Simulation summary

Within r²SCAN+rVV10, the reaction PH3(g) → PH2* + H* (dissociative adsorption; PH2 goes to the Al atom and H to the N atom) at two bonded surface atoms (bare Al and bare N) on clean AlN(11-20) (1.07 nm² cell) is found to have a length of the new phosphorus–aluminum bond in the reaction product of 2.36 Å and a length of the new hydrogen–nitrogen bond in the reaction product of 1.02 Å.